Calculated properties

At the r2SCAN+U level, wolframite-type iron orthoniobate(011) (O termination above Fe, from the bulk band edges) shows an ionization energy of 6.79 eV.
According to r2SCAN with HSE06 band edges, S vacancy in CuCdGaS3 in Cm (site 2a at 0.51 0 0.23, in the growth that favours it most) has a formation energy with Fermi level in mid gap of 1.48 eV.
At the PBE0 level, a Sn–Ca defect pair (Sn_Ga–Ca_Ga) in β-gallium(III) oxide in C2/m shows a binding energy (positive if they attract) (Ca_Ga(0) + Sn_Ga(+1) → Ca_Ga–Sn_Ga(+1)) of 0.16 eV and a binding energy (positive if they attract) (Ca_Ga(-1) + Sn_Ga(+1) → Ca_Ga–Sn_Ga(0)) of 0.46 eV.
According to r2SCAN+U, the (01-12) surface of NiSnF6 in R-3 (ending in half a plane of F over 2 F and NiSn) has a surface energy of 0.49 J/m2.
At the r²SCAN level, CoMgLa₄(100) in F4̄3m (2 Mg termination above La and, on the other side, 2 Co termination above 2 La) shows a mean surface energy of 0.82 J/m² and a mean tensile surface stress averaged over directions of 0.3 N/m.
According to r²SCAN, a vacancy–Ti defect pair (V_Hf–Ti_Hf) in hafnia in Pca2₁ (remark: the host may rearrange around Ti_Hf–v_Hf(0); the host may rearrange around Ti_Hf–v_Hf(-1); Ti_Hf–v_Hf can rearrange into a lower defect) has a transition level above valence band (0/-1) of 0.75 eV.
At the r2SCAN+rVV10 level, the (0001) surface of LaI in P63/mmc (ending in half a plane of I over La) shows an outer atoms move out from slab middle (I) of -0.01 Å.
At the r²SCAN level, Y₄BaS₆(130) in Cmcm (Ba (out of BaS) termination above S (out of BaS) and 2 S) shows a tensile surface stress averaged over directions of 1.2 N/m.
At the r²SCAN level, Cu₃PdNi₄ in P2/c shows an energy of formation of 0.04 eV/atom.
At the HSE level, a Ta–Sr defect pair (Ta_Hf–Sr_Hf) in HZO in Pc (chemically ordered alloy) (remark: some electrons of Sr_Hf–Ta_Hf(-5) may be the host's own; Sr_Hf–Ta_Hf(-5) may not be converged; some electrons of Ta_Hf(-3) may be the host's own) shows a binding energy (positive if they attract) (Sr_Hf(-2) + Ta_Hf(-3) → Sr_Hf–Ta_Hf(-5)) of -0.62 eV.
At the r²SCAN level, Ga₄Ca(001) in I4/mmm (Ga termination above 2 Ga) shows a work function of 4.07 eV.
At the r2SCAN with HSE06 band edges level, Mg on Na's site in RbNaZn2P2 in P-3m1 (in the growth that favours it most) (remark: further charges may be stable) shows a formation energy with Fermi level at valence band top (charge +1) of -0.07 eV and a formation energy with Fermi level at valence band top (charge 0) of 1.52 eV.
At the r²SCAN level, dilute C on the Ge site in C40 niobium digermanide shows a heat of solution at saturation of 3.94 eV and a change of volume of -6.9 Å³ per solute atom.
At the r2SCAN+rVV10 with HSE06 band edges level, an O vacancy in C₂₀H₁₄N₂O₈ in P1̄ (2i site at (0.41, 0.41, 0.39), in equilibrium with the host's decomposition products) shows a formation energy with Fermi level at valence band top (charge 0) of 0.60 eV.
At the r2SCAN with HSE06 band edges level, Gd on Mg's site in wolframite-type MgMoO4 in P2/c (remark: further charges may be stable) shows a unpaired electrons outside 4f shells (charge +1) of 0.00 and a unpaired electrons outside 4f shells (charge 0) of 1.
At the r2SCAN with HSE06 band edges level, O vacancy in CaCu2O4 in I41/a (in equilibrium with the phases into which the crystal would decompose) (remark: further charges may be stable) shows a formation energy with Fermi level in mid gap of 0.70 eV.